Computed values

Within PBEsol on HSE06 geometries, the In_Ga-Ca_Ga complex in β-gallium oxide (charge +1, spin 1, on the Ga site with 6 O at a mean 2.00 Å and the Ga site with 6 O at a mean 2.00 Å, about C1 symmetry, nucleus: Ga with 4 O at 1.80 to 1.91 Å, 1.91 Å from the atom with the most spin) is found to have a ⁶⁹Ga quadrupolar coupling constant C_Q of 26.7 MHz and a site spin magnetisation (Voronoi-cell integration) of -0.003 electrons.
Mn on Ga's site next to S on N's site in wurtzite GaN (space group P63mc) (charge +1, spin 2, about Cs symmetry, nucleus: Ga with 4 N at 1.92 to 1.97 Å, 2.87 Å from the atom with the most spin, mean of 2 alike) was studied in r2SCAN on HSE06 geometries, where its ⁶⁹Ga quadrupolar coupling constant C_Q equals -11.6 MHz and its site spin magnetisation (Voronoi-cell integration) equals 0.008 electrons.